Computed values

crystal & system & theory & remark & interfacial separation between Mo$_{2}$N and the overlying Al$_{3}$Sc [Å] & nearest-neighbour N–Al spacing (minimum) between the Mo$_{2}$N and the overlying Al$_{3}$Sc [Å] & nearest-neighbour N–Sc spacing (minimum) between the Mo$_{2}$N and the overlying Al$_{3}$Sc [Å] & nearest-neighbour Mo–Al spacing (minimum) between the Mo$_{2}$N and the overlying Al$_{3}$Sc [Å] & nearest-neighbour Mo–Sc spacing (minimum) between the Mo$_{2}$N and the overlying Al$_{3}$Sc [Å] \\
\hline
the L12 Al3Sc(111) / 4 atomic planes of Mo2N (fcc metal with ordered N in half of its octahedral holes)(001) / L12 Al3Sc(111) junction & listed from the bottom up, matched at 3:5:3 surface cells, strained by up to 2.6%, close-packed rows parallel, the two leads twinned & DFT-r2SCAN & an idealized interface & 2.40 & 2.04 & 2.28 & 2.67 & 2.93 \\